Simulation summary

Mo2Co3Pt [#187]; GGA-PBEsol; lowest zone-centre optic mode frequency (negative when imaginary): 63.07 cm⁻¹